Simulation summary

According to r²SCAN on r²SCAN+rVV10 geometries, intact adsorbed MeOH on pristine (010) facet of Pnma NiSi (smallest lattice constant b) (0.89 nm⁻² coverage) (remark: the thin slab distorts; the surface is metastable, as it has a lower form) has a work function with the adsorbate of 4.04 eV.
At the r²SCAN on HSE06 geometries level, C on O's site in alpha-quartz SiO2 (P3221) (charge -1, spin 1/2, about C1 symmetry, nucleus: Si with 3 O at 1.64 to 1.65 Å and 1 C at 1.74 Å, 1.74 Å from the atom with the most spin) shows a net spin on the atom (in its Voronoi cell) of 0.038 electrons.
At the DFT (r2SCAN) level, charge-compensated Gd-doped tetragonal ZrO$_{2}$ (P42/nmc) with Gd on 6.25% of cation sites and vacancies on 1.56% of O sites (ε$_{xx}$ = ε$_{yy}$ = -1% referred to the polar phase's (001) plane, this phase's own lowest-energy orientation, one SQS realization, Zr$_{30}$Gd$_{2}$O$_{63}$) (remark: not checked against measurements) shows a mean optical permittivity of 5.01.
According to rev-vdW-DF2//r²SCAN+rVV10, the reaction O-H* + Ru(tmm)(CO)3 → O-Ru(CO)3(tmm·H)* (Ru(tmm)(CO)3 = tricarbonyl(trimethylenemethane)ruthenium) at a full inhibitor layer of butanal (bound by butanal + H* → C4H9O*; 3.0 per nm²), less one molecule per cell, on hydroxylated monoclinic ZrO$_{2}$ ($\bar{1}$11) surface with a bridging OH density of 4.5 nm⁻² (1.33 nm² supercell) (remark: not checked against measurements) has a reaction energy (from the separated reactants to the adsorbed products) of -0.28 eV.